Simulation summary

At the RPBE on r2SCAN geometries level, an extra Ru atom in amorphous Ru70Ta30 (relaxed from the largest voids, mean over sites) (remark: not checked against measurements; a learned potential made the glass; other atoms move most in some hops) shows an E_sol at the saddle point of the easiest hop, referenced to bulk Ru of 1.78 eV.
According to transition-state theory on optB88-vdW//r2SCAN+rVV10, the reaction Hf(NMe2)4 → C8H23HfN4* + H* (by C-H scission; Hf(NMe2)4 = tetrakis(dimethylamido)hafnium) at a full inhibitor layer of 1,3-diisopropylimidazol-2-ylidene (bound by IiPr → C9H15N2* + ½ H2; 1.3 per nm²), less one molecule per cell, on bare W(110) (1.48 nm² cell, gas at 10 Pa) (remark: not checked against measurements; an unconfirmed saddle; its electronic state is in doubt; with estimated vibrations) has an Arrhenius activation energy of the reaction from the adsorbed state at 250 °C of 0.40 eV, a log10 of the surface reaction rate constant relative to the adsorbed state, k in s⁻¹, T = 250 °C of 9.3, a log10 of the rate constant of the reverse reaction in s⁻¹ at 250 °C of 3.2 and a log10 of the fraction of impinging molecules that react at 250 °C of 0.0.